Simulation summary

| compound | space group | case | measured | functional | remark | result |
|---|---|---|---|---|---|---|
| Al3 Cd1 Pd4 | Im-3m | - | - | DFT (PBEsol) | - | formation energy from the elements -0.7 eV per atom |
| Cd3 Cl4 S1 | P3m1 | - | - | PBE+D3 | - | magnetic moment per atom 0.0 Bohr magnetons per atom |
| Hf2TiSb | I-42m | - | - | r2SCAN meta-GGA | - | root-mean-square Fermi speed ⟨v_F²⟩^(1/2) 1.51 10⁵ m/s |
| Cu2 Te1 | P-3m1 | - | - | r2SCAN+rVV10 | - | V/N 19 Å³/atom |
| Ag1 Fe2 Ga1 Te4 | I-42m | - | - | r2SCAN+rVV10 | - | V/N 29 Å³/atom |
| As3 In2 Rb3 | P-62m | - | - | r2SCAN+rVV10 | - | formation energy from the elements -0.5 eV per atom |
| Y3Os2Ge3 | Cmcm | - | - | DFT (PBE) | - | net transport spin polarization along the majority-spin direction 0.0 % |
| DySBr | Pmmn | - | - | HSE06 hybrid DFT | 4f levels left out | calculated band-gap energy 3.8 eV |
| K2Ta2WO9 | Cm | temperature: 800 | - | PET-MAD corrected by r2SCAN | - | max(αa, αb, αc) − min(αa, αb, αc) for 300–800 K (MD, DFT-corrected potential) 1.0 ×10⁻⁶ K⁻¹ |
| F8 I1 Sc3 | P4/mmm | - | - | r2SCAN meta-GGA | - | formation energy from the elements -3.9 eV per atom |
| F3 Sb1 | C2/c | - | F3 Sb1 (Ama2): density = 4.38 g/cm³, cohesive energy = 3.66 eV per atom (heats of formation) | r2SCAN+rVV10 | - | ρ_calc 4.25 g/cm^3; ΔE vs. competing phases 38 meV per atom; E_coh 3.84 eV per atom |
| YMgSnH | P-6m2 | - | - | r2SCAN meta-GGA | - | effective hole mass mh* along the direction of largest mass 1.22 m0; m*_DOS,h 0.96 m0; vertical energy spacing from the valence band edge to the next band below 1.37 eV; smallest energy separation to the next band among states near the valence band maximum 0.47 eV; e–h directional contrast 2.1; larger of the average electron and hole effective masses 1.02 m0 |